With HSE06, we obtain for a W atom occupying an In lattice site (W(In)) in ordered In0.5Al0.5P in P-4m2, no. 115 (remark: spin-orbit coupling matters here, and is left out; less sure for a partly filled d or f shell; a charge may not be stable) a transition level above valence band (+2/+1) of 0.10 eV and a transition level below conduction band (+2/+1) of 2.17 eV.